DD-PBE0 on HSE06 geometries predicts that the fluorine-hydrogen pair (F_O–H_i) in monoclinic ZrO2 (charge +1, spin 1/2, on the O site with 3 Zr at a mean 2.09 Å, about C1 symmetry, nucleus: Zr with 6 O at 2.11 to 2.21 Å and 1 F at 2.23 Å, with the most spin) (remark: hardly checked against measurements for such a metal; this charge is never the stable one; the orbital term is left out, and may be large; the isotropic part lacks core polarization) has a ⁹¹Zr anisotropic hyperfine coupling constant b (A∥ = a + 2b) of -13.4 MHz.